Simulation summary

When the zirconium platinum sulfide ZrPtS4 (space group P2/m) (biaxially strained by -4.5% in the (100) plane) is calculated with PBE+rVV10L (remark: doubtful: the gap is so narrow that the bands may be inverted), the mean electron mass is 0.63 electron masses.

When the cadmium zinc telluride Cd2ZnTe3 (space group Cm) (-1% uniaxial strain parallel to [001]) is calculated with BLYP+D3, the mean electron mass is 0.06 electron masses.

When ScAlO3 (space group R32) (+2.4% uniaxial strain along [0001]) is calculated with optB88-vdW, the mean electron mass is 1.77 electron masses.

We ran mBJ on ordered PbZr0.5Ti0.5O3 (space group P4/mmm) (remark: doubtful) and found that its mean electron mass is 1.04 electron masses.